Task: estimate the DFT (r2SCAN) result for LaCo$_{2}$Ge$_{2}$ (I4/mmm, no. 139).
Answer: maximum magnetic moment on an individual atom 1.15 μ_B, saturation magnetization 0.00 T, absolute spin polarisation at the Fermi level 0.0 % and energetic preference for ferromagnetism over the lowest-lying alternative ordering -26 meV per magnetic atom

Task: estimate the DFT (r2SCAN) result for LuU$_{2}$Zr$_{2}$C$_{5}$ (R$\bar{3}$m, no. 166).
Answer: maximum magnetic moment on an individual atom 0.90 μ_B, saturation magnetization 0.00 T, absolute spin polarisation at the Fermi level 0.0 % and energetic preference for ferromagnetism over the lowest-lying alternative ordering -16 meV per magnetic atom

Task: estimate the DFT (r2SCAN) result for SrFe$_{2}$P$_{2}$ (I4/mmm, no. 139).
Answer: maximum magnetic moment on an individual atom 2.43 μ_B, saturation magnetization 0.00 T, absolute spin polarisation at the Fermi level 0.0 % and energetic preference for ferromagnetism over the lowest-lying alternative ordering -169 meV per magnetic atom

Q: What does DFT (r2SCAN) give for Mn$_{2}$NiGe$_{2}$ (P$\bar{6}$m2, no. 187)?
A: The maximum magnetic moment on an individual atom is 3.63 μ_B, the saturation magnetization is 0.00 T, the absolute spin polarisation at the Fermi level is 0.0 % and the energetic preference for ferromagnetism over the lowest-lying alternative ordering is -41 meV per magnetic atom.

Task: estimate the DFT (r2SCAN) result for Ti$_{2}$Pd$_{2}$In (P4/mbm, no. 127) (remark: the magnetic order is undecided).
Answer: maximum magnetic moment on an individual atom 0.10 μ_B, saturation magnetization 0.00 T, absolute spin polarisation at the Fermi level 0.0 % and energetic preference for ferromagnetism over the lowest-lying alternative ordering -3 meV per magnetic atom

Task: estimate the DFT (r2SCAN) result for Mn$_{4}$Cu$_{3}$As$_{4}$ (I$\bar{4}$2m, no. 121).
Answer: maximum magnetic moment on an individual atom 3.95 μ_B, saturation magnetization 0.00 T, absolute spin polarisation at the Fermi level 0.0 % and energetic preference for ferromagnetism over the lowest-lying alternative ordering -173 meV per magnetic atom

Task: estimate the r²SCAN+U result for Pb$_{2}$MnO$_{6}$ (P312, no. 149).
Answer: maximum magnetic moment on an individual atom 2.63 μ_B, saturation magnetization 0.00 T and energetic preference for ferromagnetism over the lowest-lying alternative ordering -6 meV per magnetic atom

Q: What does DFT (r2SCAN) give for LuZrSb (I4/mmm, no. 139) (remark: the magnetic order is undecided)?
A: The maximum magnetic moment on an individual atom is 0.03 μ_B, the saturation magnetization is 0.02 T, the absolute spin polarisation at the Fermi level is 11 % and the energetic preference for ferromagnetism over the lowest-lying alternative ordering is 0.0 meV per magnetic atom.

Task: estimate the r²SCAN+rVV10 result for BaScSi (P4/nmm, no. 129).
Answer: maximum magnetic moment on an individual atom 0.30 μ_B, saturation magnetization 0.10 T, absolute spin polarisation at the Fermi level 14 % and energetic preference for ferromagnetism over the lowest-lying alternative ordering 15 meV per magnetic atom

Q: What does r²SCAN+rVV10 give for GdZrSb (I4/mmm) (remark: the magnetic order is undecided)?
A: The maximum magnetic moment on an individual atom is 7.30 μ_B, the saturation magnetization is 1.19 T, the absolute spin polarisation at the Fermi level is 18 % and the energetic preference for ferromagnetism over the lowest-lying alternative ordering is 1 meV per magnetic atom.

Q: What does r²SCAN+rVV10 give for Rh$_{5}$VTe$_{2}$S$_{2}$ (P4mm, no. 99)?
A: The maximum magnetic moment on an individual atom is 1.87 μ_B, the saturation magnetization is 0.00 T, the absolute spin polarisation at the Fermi level is 0.0 % and the energetic preference for ferromagnetism over the lowest-lying alternative ordering is -56 meV per magnetic atom.

Task: estimate the r²SCAN+rVV10 result for Eu2NiRhI (P-6m2) (remark: the magnetic order is undecided).
Answer: maximum magnetic moment on an individual atom 6.80 μ_B, saturation magnetization 1.25 T, absolute spin polarisation at the Fermi level 93 % and energetic preference for ferromagnetism over the lowest-lying alternative ordering 3 meV per magnetic atom